| Compound | Symmetry | System | Functional | Computed band gap [eV] | lab value |
|---|---|---|---|---|---|
| Na₂V₃S₆Te | P-62m | sheared by +3.38% between the [0001] and [1-100] axes | LDA | 0.0 | - |
| antifluorite Li2Se | Fm-3m | - | PBE | 3.0 | - |
| osbornite (TiN) | - | +1.5% axial strain in the [111] direction | PBE | 0.0 | unstrained TiN (rock-salt (B1), Fm-3m): band gap = 0 eV (a metal, no gap) |
| LiCrO2 | C2/m | - | PBEsol | 1.2 | - |
| CdZnSn2O6 | R3 | - | HSE06@PBE | 2.9 | - |
| Mo₄FeCoB₄ | P4/m | ε_biax = +2% in the (110) plane, all other strains zero | PW91 | 0.0 | - |
| WMoSe₂Te₂ | P-6m2 | +0.75% axial strain in the [1-100] direction | PBE+rVV10L | 0.6 | - |
| LuPt₂Si₂ | I4/mmm | - | r²SCAN+D3(BJ)-ATM | 0.0 | - |
| Hf₃SnO₈ | Pmm2 | - | HSE06@PBE | 4.2 | - |
| ordered In₀.₅Al₀.₅N | P4/mmm | - | HSEsol | 2.4 | In0.5Al0.5N (alloy, wurtzite, P63mc): optical gap = 2.56 eV (film, sputtered on sapphire, degenerate n-type 10^20-10^21 cm-3, Burstein-Moss shifted) |
| α-CsCl | Pm-3m | (001) plane strained biaxially by +1.5% | GW (G₀W₀@PBE) | 7.3 | unstrained CsCl (CsCl type, Pm-3m): band gap = 8.3 eV (mostly low-temperature values) |
| W₂MoO₉ | Cmmm | - | r2SCAN | 0.6 | - |
| antifluorite Mg₂Sn | Fm-3m | - | WC+SOC | 0.0 | band gap = 0.36 eV |
| K₂TaNbO₆ | R3m | (0001) plane strained biaxially by +4.5% | PW91 | 2.5 | unstrained KTa0.5Nb0.5O3 (alloy): band gap = 3.6 eV |
| NaNO₃ | R32 | sheared by +2.25% between the [1-100] and [0001] axes | HSE06 | 4.9 | - |
| ordered Mg₀.₅Hg₀.₅I₂ | P-4m2 | ε_biax = +1.5% in the (001) plane, all other strains zero | r²SCAN+D3(BJ) | 2.2 | - |
| TaMoS4 | P-6m2 | +1.5% biaxial strain in the (0001) plane, other dimensions held | rev-vdW-DF2 | 0.0 | - |
| WRuCuAl | Pmmm | under 7.5 GPa | r2SCAN | 0.0 | - |
| Pt3NiAl4 | R3 | +1% biaxial strain in the (0001) plane | LDA | 0.0 | - |
| SnGe₂O₆ | C222 | - | optB86b-vdW | 2.6 | - |
| SrSbSe₂F | - | 2D form | PBE | 0.0 | - |
| ordered ZnS₀.₅Se₀.₅ | P3m1 | (0001) plane strained biaxially by -1.6% | HSE06 | 2.6 | - |
| double perovskite Ba₂ZnMoO₆ | - | - | HSE06 | 3.5 | - |
| MgSnS₂ | P-6m2 | - | B3LYP | 0.8 | - |
| ZrWTi₂Si₄ | Pmm2 | - | PW91 | 0.0 | - |
| Chevrel-phase LiMo6Se8 | R-3 | -3% biaxial strain in the (0001) plane | PBE | 0.0 | unstrained LiMo6Se8 (R-3): band gap = 0 eV (a metal, no gap) |
| TiNbVN₃ | P3m1 | (11-20) plane strained biaxially by +1.6% | PW91 | 0.0 | - |
| Nb₂TiWO₈ | Cm | +1.5% axial strain in the [001] direction | r2SCAN | 0.0 | - |
| PbSiS3 | R3c | -1% uniaxial strain along [0001] | HSE06 | 2.1 | - |
| ZrPtSe4 | P2/c | +1% biaxial strain in the (100) plane, other dimensions held | HSE06@PBE | 0.8 | - |
| Al₂O₃ | R-3 | +1% axial strain in the [0001] direction | PBE+D3(BJ) | 5.8 | unstrained Al2O3 (α, R-3c): band gap = 8.8 eV (300 K) |
| SnGeSi₂O₈ | P3 | - | HSE06@PBE | 5.3 | - |